orthorhombic BiSbTe3(100) slab (No. 71), slab thickness = 6.8 Å; DFT (PBE); work function 4.5 eV
BP, (110) film, about 10 Å thick, with Sb for the outermost P; vdW-DF-cx; work function 4.0 eV
rhombohedral C3GeSn4(11-20) slab (No. 160), slab thickness = 9.4 Å; r2SCAN meta-GGA (remark: doubtful); work function 4.5 eV
pyrite CuS2(001) slab, slab thickness = 5.7 Å; r2SCAN meta-GGA; work function 5.4 eV